B3N2As (I-4m2), under uniaxial strain of +0.75% in the [110] direction by r²SCAN -> strain averaged over the two transverse directions -0.133 %
CoNi3Ga4Ge4 (I-42m), under uniaxial strain of -1.2% in the [110] direction by r²SCAN -> strain averaged over the two transverse directions 0.291 %
ordered Mg0.5Zn0.5Se (P3m1), under uniaxial strain of -2% in the [0001] direction by r²SCAN -> strain averaged over the two transverse directions 0.568 %
CsK4CuO2Se (P4/mmm), -1.5% uniaxial strain along [001] by r²SCAN -> strain averaged over the two transverse directions 0.390 %
ordered NaMg0.5Hg0.5F3 (R3), under uniaxial strain of +1% in the [1-100] direction by r²SCAN -> strain averaged over the two transverse directions -0.389 %
Co2AgAl (P3m1), +1% uniaxial strain along [1-100] by r²SCAN -> strain averaged over the two transverse directions -0.326 %
InAl4AsSb4 (R3m), +0.75% uniaxial strain along [11-20] by r²SCAN -> strain averaged over the two transverse directions -0.186 %
4H-zinc sulfide (P6_3mc), under uniaxial strain of +0.8% in the [0001] direction by r²SCAN -> strain averaged over the two transverse directions -0.205 %